First-principles data

* ordered Cd0.2Zn0.8O (space group Immm), uniaxial strain ∥ [010]: +1.5%: HSE calculated band gap 1.89 eV
* Rb2LiAgBr2Cl2 (space group Pmm2): CAM-B3LYP calculated band gap 6.63 eV
* BaPdS3 (space group P63/mmc): DFT-LDA (remark: doubtful: the gap is so narrow that the bands may be crossed or inverted) calculated band gap 0.05 eV
* Ba2Ca2Cd2AsPBi2 (space group Cm): r²SCAN calculated band gap 0.62 eV
* PdAg6 (space group R-3m): r²SCAN calculated band gap 0.00 eV
* YSc2Al2N5 (space group C2/m): HSE calculated band gap 1.87 eV
* Co3CuIn2 (space group P3m1), at 4.5 gigapascals: r²SCAN calculated band gap 0.00 eV
* ZrAgSn (space group I4/mmm), using the ZrAgGe cell parameters: OFR2 calculated band gap 0.00 eV